First-principles data

TiN (+2.4% biaxial (111) strain at constant perpendicular cell length) was studied in MACE-MPA-0 (machine-learned potential), where its strain energy equals 18.87 meV per atom and its avg. in-plane stress (+ = tension) equals 12.73 GPa. AlN (#160) (+1.6% strain along [0001], no Poisson relaxation) was studied in DFT (r2SCAN), where its strain energy equals 3.526 meV per atom and its tension-positive uniaxial stress equals 7.014 GPa.